Simulation summary

According to r²SCAN, Ca3AuAl3Sn2 (space group P-62m) has a 5d orbital population per Au atom (occupied states) of 9.6, a band center ε_5d − EF of occupied Au states of -5.54 eV, a 3p orbital population per Al atom (occupied states) of 2.5, a band center ε_3p − EF of occupied Al states of -3.34 eV, a 5s orbital population per Sn atom (occupied states) of 1.5 and a band center ε_5s − EF of occupied Sn states of -7.66 eV.